Computed values

Within DFT (r2SCAN), cubic SrHfO3 [Pm-3m] is found to have an effective mass of electrons of 0.51 m_e.
Within DFT (r2SCAN), the aluminum plutonium oxide Al4Pu4O11 [#6] is found to have an effective mass of electrons of 8.90 m_e.
MgGe4V2O12 [#1] was studied in r²SCAN+U, where its effective mass of electrons equals 14.00 m_e.
Within r²SCAN+rVV10, RbKB2Br8 [R-3] is found to have an effective mass of electrons of 1.50 m_e.
Ga2SeS2 [#9] was studied in DFT (r2SCAN), where its effective mass of electrons equals 0.27 m_e.
V3Ga [Fm-3m] was studied in DFT (r2SCAN), where its effective mass of electrons equals 0.36 m_e.
Within DFT (r2SCAN), PuBO3 [P21/m] is found to have an effective mass of electrons of 5.00 m_e.
Tutton salt Rb2Ni(SeO4)2·6H2O was studied in r²SCAN+U, where its effective mass of electrons equals 0.62 m_e.
Within r²SCAN+rVV10, C12H8BrFO [#9] is found to have an effective mass of electrons of 4.40 m_e.
Rb2B12H12 [Fm-3] was studied in DFT (r2SCAN), where its effective mass of electrons equals 0.57 m_e.
NaSbH2Cl8 [#12] was studied in r²SCAN+rVV10, where its effective mass of electrons equals 3.70 m_e.
Within DFT (r2SCAN), Na3Li5Cl8 [R-3m] is found to have an effective mass of electrons of 0.46 m_e.